Crystal; System; Theory; Remark; O 1s CLS vs. the same atom with the defect absent [eV]
a-SiO2-coated a-InGaZnO4; "O atom (bonded to 2 Zn at 1.94 to 2.06 Å, 1 Ga at 1.97 Å and 1 In at 2.14 Å; 2.8 Å from the defect's centre; 3.4 Å into the amorphous InGaZnO4 from the interface) at an O vacancy with added N (charge -1; 0.9 Å into the amorphous InGaZnO4 from the interface) in a stack"; HSE06 ΔSCF; "atoms' shifts narrowly missed their lab check; one small model of the interface"; -0.59
TiN(001)/a-HfO2/TiN(001) MIM structure; "O atom (bonded to 3 Hf at 1.99 to 2.19 Å; 2.2 Å from the defect's centre; 3.6 Å into the amorphous HfO2 from the electrode's outer plane) at interstitial F (1.7 Å into the amorphous HfO2 from the electrode's outer plane) in a stack"; LAK ΔSCF on r2SCAN geometries; "atoms' shifts narrowly missed their lab check; one small model of the interface; the stack has a lower, rebuilt form; includes a wider rearrangement of the stack; atoms move off their sites"; -0.18